Formula, Symmetry, System, Theory, Result
W, #229, "I trapped at a vacancy, nearest neighbors of I: 14 W", DFT-r2SCAN, shortest I-W distance 2.79 Å; distance of I from the nearest ideal W site (a vacated one) 0.00 Å
I2W, #64, -, rev-vdW-DF2, shortest I-W distance 2.814 Å; shortest W-W distance 2.665 Å